First-principles data

PBEsol predicts that Li₄SnO₄ [C2/m] has a ρ of 3.73 g cm⁻³. PBE predicts that NiWN₂ [Cmcm] has a ρ of 11.66 g cm⁻³, an energy relative to the most stable decomposition products of 174 meV atom⁻¹, a cohesive energy of the solid of 6.03 eV/atom and a Fermi-level density of states of 0.21 per eV per atom. PBE gives TaCoB₃ [Cmcm] a ρ of 10.36 g cm⁻³, an energy relative to the most stable decomposition products of -8 meV atom⁻¹, a cohesive energy of the solid of 6.95 eV/atom and a Fermi-level density of states of 0.26 per eV per atom. When RuP4 (r (CdP4 type), P21/c) is measured, the density is 4.86 g/cm³ (298 K, X-ray density). r2SCAN+rVV10 predicts that RuP₄ [P4₁2₁2] has a ρ of 4.85 g cm⁻³, an energy relative to the most stable decomposition products of 18 meV atom⁻¹ and a cohesive energy of the solid of 4.70 eV/atom.